DFT results

WReS₂Te₂ (Pm, No. 6) by PBE+D3(BJ) → electronic density of states near the Fermi level (within about 0.4 eV) 0.204 states/eV per atom
CsLaNF (R3m, No. 160), +3% uniaxial deformation along [112̄0], cell otherwise fixed by GGA-PBE → theoretical band gap 1.44 eV
ordered Sn₀.₃₇₅Si₀.₆₂₅ (C2/c, No. 15), under uniaxial strain of -3.6% in the [100] direction by LDA → total energy per atom referenced to zero strain 12.71 meV per atom, σ (uniaxial, tension positive) -4.790 GPa
ordered SnS₀.₅Se₁.₅, nanosheet by GGA-PBEsol → hole effective mass mh* harmonically averaged over directions 0.378 m0